| formula | symmetry | case | method | result |
|---|---|---|---|---|
| NaH2PO4 | P21/c | (001) surface | r2SCAN | surface energy 0.28 J/m2 |
| Ba2MgPt2Cu | P-4m2, tetragonal | - | PBEsol | bulk modulus 44 GPa |
| LaCoSn2(131) surface | Cmcm, orthorhombic | - | r2SCAN | work function 3.93 eV |
| SrLa6Zr7N14 | R-3, rhombohedral | - | r2SCAN | net moment 0.00 μB/atom |